First-principles data

Within HSE06, Zn$_{3}$Zr$_{2}$TiN$_{6}$ (No. 157) (remark: doubtful: it includes the strain energy of another functional's geometry) is found to have an enthalpy of mixing ΔH$_{mix}$ from the P3m1 end members ZnZrN$_{2}$ and ZnTiN$_{2}$ of 9.166 meV per atom.